{"compound": "InAg2Ca", "system": "(10-10)-oriented slab, thickness: approx. 8 Å, indexing: ordered cell", "method": "BEEF-vdW", "N(E) within ~0.2 eV of EF [states/eV per atom]": 0.609}
{"compound": "In2PdLa (0 0 1)", "space_group": "Cmcm", "system": "slab thickness = 11.2 Å", "method": "HSE", "N(E) within ~0.2 eV of EF [states/eV per atom]": 0.472}
{"compound": "Mn3B2", "space_group": "P4/mbm", "system": "(101) surface, 5.1 Å film", "method": "AM05", "N(E) within ~0.2 eV of EF [states/eV per atom]": 0.928, "spin polarisation of the electronic states near the Fermi level [%]": 21.97, "largest on-site spin moment [Bohr magnetons]": 3.037}
{"compound": "Sn2Au2PdSb2 (1 1 0)", "space_group": "C2/m", "system": "slab thickness = 7.9 Å", "method": "HISS+SOC", "N(E) within ~0.2 eV of EF [states/eV per atom]": 0.259}